Computed values

According to r²SCAN+rVV10, Li₂BaHfS₄ (I4̄2m) has a heat of formation of -1.84 eV atom⁻¹. At the DFT-r2SCAN level, Ti₂SiC (P6₃/mmc) shows a heat of formation of -0.85 eV atom⁻¹. According to DFT-r2SCAN, CsHf₃Ta₂B₁₂ (Pbcm) has a heat of formation of -0.77 eV atom⁻¹. At the DFT-r2SCAN level, In₅Os(BO₃)₆ (P321) shows a heat of formation of -2.15 eV atom⁻¹. At the r²SCAN+U level, Ra₂Fe₂GeO₇ (P2₁) shows a heat of formation of -2.29 eV atom⁻¹. According to r²SCAN+U, fluorite-type cobalt(II) fluoride has a heat of formation of -2.33 eV atom⁻¹. In the lab, CoF2 (P42/mnm) shows a formation enthalpy of -692 kJ/mol (298 K). At the optB86b-vdW level, WMoAs₄Te₄ (Pmma) shows a heat of formation of -0.07 eV atom⁻¹. According to r²SCAN+rVV10, AlGeSe (P3̄m1) has a heat of formation of -0.58 eV atom⁻¹. At the DFT-r2SCAN level, Pb₄MgTi₂WO₁₂ (Pmm2) shows a heat of formation of -2.30 eV atom⁻¹. At the DFT-r2SCAN level, PdSi₉ (R3̄m) (ISPIN = 1) shows a heat of formation of -0.04 eV atom⁻¹. According to DFT-HSE06, LiBaAl3N4 (P-1) has a heat of formation of -1.17 eV atom⁻¹. At the DFT-r2SCAN level, Nb5WBi2 (P4mm) shows a heat of formation of 0.01 eV atom⁻¹. At the r²SCAN+rVV10 level, KSr₄Ag₂Si₂Cl₂F (R3̄m) shows a heat of formation of -1.46 eV atom⁻¹. At the DFT-r2SCAN level, Zr₂Fe₂GeSi (P6̄) shows a heat of formation of -0.64 eV atom⁻¹. According to HSE06+D3, Y₂Cd₂(OH)₆Cl₃F (P2₁/m) has a heat of formation of -1.91 eV atom⁻¹. According to DFT-r2SCAN, Ti48Si15I (P-6m2) (no spin) has a heat of formation of -0.42 eV atom⁻¹.